According to HISS, rhombohedral indium gallium aluminum nitride (InGa3Al4N8) (space group R3m) has a volume of 11.2 Å³ per atom.